Formula  Symmetry  System  Method  Remark  Highest optical phonon frequency at Γ [cm^-1]
orthorhombic ZrSc₂N₃  Immm, orthorhombic  uniaxial strain ε = -1% along [010]  SevenNet-l3i5 (machine-learned potential)  without LO-TO splitting  531
triclinic AlGaCdSe₃Te  P1, triclinic  -  PBEsol  without LO-TO splitting  356
rhombohedral ordered Hg₀.₇₅Zn₀.₂₅Se  R3m, rhombohedral  (11-20) plane strained biaxially by +1%  Stillinger-Weber (force field)  without LO-TO splitting  308
Na2MgHfTe4  P2/m  -  PBEsol  without LO-TO splitting  227
rhombohedral Pt₃SiGe₄  R3m, rhombohedral  -  PBEsol  without LO-TO splitting  337
orthorhombic copper germanium selenide  -  (010) plane strained biaxially by -0.5%  PET-OMat-S (machine-learned potential)  without LO-TO splitting  252
SrSnS3  C2/m  -  HSEsol  without LO-TO splitting  371
hexagonal ditungsten nitride  P6₃/mmc, hexagonal  -  PET-MAD-S 1.6 (machine-learned potential)  without LO-TO splitting  527
rhombohedral CuCo₃NbTa  R3m, rhombohedral  -  SG4  without LO-TO splitting  392
orthorhombic Sn₂Ba  Imma, orthorhombic  -  r2SCAN  without LO-TO splitting  133
tetragonal Cu₄Pt  I4/m, tetragonal  -  HSE06  without LO-TO splitting  210
tetragonal ordered Mg₀.₅Zn₀.₅SnAs₂  I-4, tetragonal  -  PBEsol+D3(BJ)  without LO-TO splitting  332
trigonal Al₂Zn₂Se₃Te₂  P-3m1, trigonal  -  PET-OMAD-S+D3(BJ) (machine-learned potential)  without LO-TO splitting  468
tetragonal ordered InP₀.₂₅As₀.₇₅  I-42m, tetragonal  -  LDA  without LO-TO splitting  310
rhombohedral GaV₂N  R-3m, rhombohedral  -  PET-OMat-S (machine-learned potential)  without LO-TO splitting  616
orthorhombic IrPTe  Pca2₁, orthorhombic  -  PBEsol  without LO-TO splitting  399